First-principles data

At the HSE06 hybrid DFT level, Al on Ga's site near the interface of amorphous Al2O3 on β-Ga2O3(-201) (7.0 Å into the β-Ga2O3 from interface 1) (remark: one site in one model; shallow levels aren't counted) shows a stable charge across the gap of β-Ga2O3 of 0.00 e.